Q: What does HSE06 hybrid DFT give for Mg2ScAg [F-43m]?
A: The bulk elastic modulus is 57 GPa.

Task: estimate the DFT (PBEsol) result for NiPtSb2 [P-3m1].
Answer: bulk elastic modulus 134 GPa

Q: What does GAM give for MgPdCuGa [F-43m]?
A: The bulk elastic modulus is 96 GPa.

Task: estimate the MACE-MPA-0 (machine-learned potential) result for EuIrCuZn [R3m].
Answer: bulk elastic modulus 69 GPa

Q: What does DFT (PBEsol) give for Ta2W2Cu [C2/m]?
A: The bulk elastic modulus is 228 GPa.

Q: What does PET-OMat-S (machine-learned potential) give for MnFeAuC [P2/m]?
A: The bulk elastic modulus is 171 GPa.

Task: estimate the DFT (PBEsol) result for Ba4AsP11 [P1].
Answer: bulk elastic modulus 42 GPa

Q: What does PET-MAD-S 1.6 (machine-learned potential) give for WSi5C6 [P3m1]?
A: The bulk elastic modulus is 217 GPa.